a-InGaZnO4 (cooling rate 270 K/ps), Ga atom (bonded to 5 O; to 4 O without the defect; 3.57 Å from the defect) at interstitial H (charge -1; as a hydroxyl; nearest metals Zn at 2.4 Å, Ga at 2.4 Å, Ga at 2.8 Å, Ga at 3.4 Å and Ga at 3.6 Å) by LAK on r2SCAN geometries (remark: such values missed their lab check; a learned potential made the glass; metals trap two of the electrons, and in HSE06 such forms are almost never as stable as charge +1; includes a lasting rearrangement of the glass) => ⁷¹Ga NMR quadrupolar coupling parameter C_Q -25.3 MHz